| formula | space group | system | functional | remark | ΔE_f [eV] |
|---|---|---|---|---|---|
| Zn2MgO3 | P-3m1 | neutral hydrogen interstitial, 48-atom cell, from the pure elements | SevenNet-0 (machine-learned potential) | - | 1.94 |
| Au14MnGe | Amm2 | neutral gold monovacancy (site 5 of 7), 32-atom cell, from the pure elements | DFT-PBEsol | - | 0.55 |
| BiSc2SbTe6 | Cm | neutral scandium monovacancy (site 1 of 2), 30-atom cell, from the pure elements | MACE-MPA-0 (machine-learned potential) | doubtful: it includes the strain energy of another functional's geometry | 4.13 |
| B5PAs2Sb2 | Imm2 | neutral O interstitial, 50-atom cell, from the pure elements | rev-vdW-DF2 | doubtful: it includes the strain energy of another functional's geometry | -1.82 |
| V2Mo2S3Te5 | P3m1 | neutral molybdenum monovacancy (site 1 of 2), 36-atom cell, from the pure elements | rVV10 | - | 3.13 |
| Al16Ru7Ti6 | Fm-3m | neutral aluminum-on-titanium antisite, 29-atom cell, from the pure elements | DFT-r2SCAN | - | -0.91 |
| Pd12Zr3Sc | P4/mmm | neutral zirconium monovacancy (site 2 of 2), 32-atom cell, from the pure elements | DFT-PBEsol | - | 5.17 |
| Zr3Hf2N4 | P-3m1 | neutral zirconium monovacancy (3-fold site), 36-atom cell, from the pure elements | SOGGA | doubtful: it includes the strain energy of another functional's geometry | 3.75 |
| AlZnY2 | Fm-3m | neutral zinc-on-aluminum antisite, 32-atom cell, from the pure elements | DFT-r2SCAN | - | 0.18 |
| MoZr2Hf2C5 | R3m | neutral molybdenum-on-zirconium antisite (site 2 of 2), 30-atom cell, from the pure elements | MS-B86bl | doubtful: it includes the strain energy of another functional's geometry | 2.14 |
| PtTiHfS6 | P3m1 | neutral hafnium-on-platinum antisite, 36-atom cell, from the pure elements | r2SCAN-L | doubtful: it includes the strain energy of another functional's geometry | -3.32 |
| Rh6ScAs4 | P-6m2 | neutral arsenic monovacancy (6-fold site), 33-atom cell, from the pure elements | DFT-PBEsol | - | 2.54 |